[DFT (PBE)] MoOSe (P213): average DOS within approximately ±0.4 eV of the Fermi level = 0.939 states/eV per atom
[vdW-DF-cx] WHf₃O₈ (Pmmm, #47) (remark: doubtful): average DOS within approximately ±0.4 eV of the Fermi level = 0.390 states/eV per atom